gas-phase dissociative electron attachment e⁻ + SiMe2F2 → SiMeF2 + CH3⁻ by B2GP-PLYP-D3(BJ)//ωB97X-D3(BJ) (remark: not checked against measurements) → thermodynamic energy threshold E_thr at 0 K 4.14 eV
Br⁻ + Ru(CO)2⁺ ion-pair channel of gas-phase RuBr(CO)2 under electron impact by CCSD(T)//ωB97X-D3(BJ) (remark: not checked against measurements) → thermodynamic energy threshold E_thr at 0 K 7.68 eV
gas-phase dissociative ionization e⁻ + AlMe2(OCH2CF3) → AlMe(OCH2CF3) + CH3⁺ + 2 e⁻ by PBE0-D3(BJ)//ωB97X-D3(BJ) (remark: not checked against measurements) → thermodynamic energy threshold E_thr at 0 K 13.40 eV
gas-phase negative ion formation via e⁻ + Re(O)H → ReO⁻ + H by r2SCAN-D4//ωB97X-D3(BJ) (remark: not checked against measurements; a ground state's spin is unsure) → thermodynamic energy threshold E_thr at 0 K 1.88 eV
gas-phase dissociative ionization e⁻ + nBuSH → CH2CH2SH + C2H5⁺ + 2 e⁻, parent molecule: 1-butanethiol by ωB97M-V//ωB97X-D3(BJ) (remark: not checked against measurements) → thermodynamic energy threshold E_thr at 0 K 11.68 eV
the gas-phase ion-pair formation e⁻ + Mo(O)HCl → Mo(O)H⁺ + Cl⁻ + e⁻ by CCSD(T)//ωB97X-D3(BJ) (remark: not checked against measurements; some of this molecule's thresholds have a large triples correction) → thermodynamic energy threshold E_thr at 0 K 8.99 eV
dissociative electron attachment to gas-phase InCl2(NiPr2) producing InCl2⁻ and NiPr2 by PBE0-D3(BJ)//ωB97X-D3(BJ) (remark: not checked against measurements) → thermodynamic energy threshold E_thr at 0 K -0.94 eV
gas-phase dissociative ionization e⁻ + AlCl(NMe2) → AlCl⁺ + NMe2 + 2 e⁻ by PBE0-D3(BJ)//ωB97X-D3(BJ) (remark: not checked against measurements) → thermodynamic energy threshold E_thr at 0 K 11.05 eV
gas-phase DI channel e⁻ + InH2F → 2e⁻ + InHF⁺ + H by ωB97M-V//ωB97X-D3(BJ) (remark: not checked against measurements) → thermodynamic energy threshold E_thr at 0 K 10.62 eV
gas-phase ion-pair formation e⁻ + Mo(NtBu)2H2 → Mo(NtBu)2H⁺ + H⁻ + e⁻ by r2SCAN-D4//ωB97X-D3(BJ) (remark: not checked against measurements) → thermodynamic energy threshold E_thr at 0 K 8.84 eV
gas-phase dissociative electron attachment e⁻ + Si(vinyl)F2 → Si(vinyl)F + F⁻ by CCSD(T)//ωB97X-D3(BJ) (remark: not checked against measurements) → thermodynamic energy threshold E_thr at 0 K 1.68 eV
gas-phase dissociative ionization e⁻ + AlCl3(py) → AlCl2(py) + Cl⁺ + 2 e⁻, py: pyridine by PBE0-D3(BJ)//ωB97X-D3(BJ) (remark: not checked against measurements) → thermodynamic energy threshold E_thr at 0 K 18.18 eV